DFT results

* BaCsI$_{3}$ in Pnma, -2.25% uniaxial deformation along [001]: r²SCAN electron effective mass 0.97 electron masses
* NaLaHf2O6 in I-42m, +2% uniaxial strain along [001]: GGA-PBEsol (remark: doubtful) electron effective mass 1.66 electron masses
* Sn$_{2}$ZrBa$_{3}$O$_{9}$ in Pmmm, lattice parameters set to Pb$_{3}$ZrSn$_{2}$O$_{9}$ values: r²SCAN electron effective mass 0.29 electron masses
* HfGeSi$_{4}$N$_{8}$ in Pm: GFN1-xTB (tight binding) (remark: doubtful) electron effective mass 6.87 electron masses
* cadmium metastannate (CdSnO$_{3}$) in C2/m, under biaxial strain of +1.6% in the (100) plane: GGA-PBEsol electron effective mass 0.20 electron masses
* CdK$_{2}$F$_{2}$I$_{2}$ in P4/mmm: DFT-LDA electron effective mass 0.33 electron masses
* WHfO$_{5}$ in Pmn2$_{1}$: PW91 electron effective mass 0.75 electron masses
* WTiLi$_{2}$O$_{6}$ in R3: mBJ (remark: doubtful) electron effective mass 1.81 electron masses
* Sn$_{2}$ZrS$_{3}$Se$_{3}$ in P3m1: rev-vdW-DF2 electron effective mass 0.48 electron masses
* Mn$_{2}$PI in R$\bar{3}$m: GGA-PBE electron effective mass 0.62 electron masses
* antifluorite Mg2Ge in Fm-3m, at 0.5 GPa: r²SCAN electron effective mass 0.24 electron masses; vs expt.: Mg2Ge (Fm-3m) at ambient pressure: electron mass = 0.18 m_e
* TaSbO$_{5}$ in P2/m: PBEsol+U (remark: doubtful: the gap is so narrow that the bands may be inverted) electron effective mass 0.30 electron masses
* HfSiC2 in P63mc: r²SCAN electron effective mass 0.55 electron masses
* CdPb$_{5}$Te$_{6}$ in C2/m: WC (remark: doubtful: the gap is so narrow that the bands may be inverted) electron effective mass 0.17 electron masses
* Sc$_{2}$Ge$_{2}$Te$_{5}$ in P$\bar{3}$m1: LDA (VWN) electron effective mass 0.49 electron masses
* LiBr in P63/mmc: WC electron effective mass 0.33 electron masses